beta-Si3N4 (No. 176), B(Si)–V(N) center, most favourable atomic arrangement for each defect charge | r²SCAN (remark: not checked against measurements) | minimum principal component of the elastic dipole tensor for q = 0 (positive = expansive) -18.5 eV | middle principal value of the elastic dipole tensor Pij at q = 0 (positive = expands the crystal) -18.2 eV | maximum eigenvalue of the elastic dipole tensor Pij for q = 0 (positive = expansive) -2.7 eV
low quartz (SiO2), Br(O) defect, total spin moment of 0 μB in the +1 charge state and 1 μB in the 0 charge state | HISS (remark: one vibration describes it poorly; such values missed their lab check) | Huang–Rhys factor on the q = +1 potential energy surface, starting from the q = 0 structure 63 | effective phonon energy at charge +1, +1/0 configuration coordinate 50 meV | effective phonon energy at charge 0, +1/0 configuration coordinate 48 meV | emission bandwidth at 0 K for hole capture by a center of charge 0 0.70 eV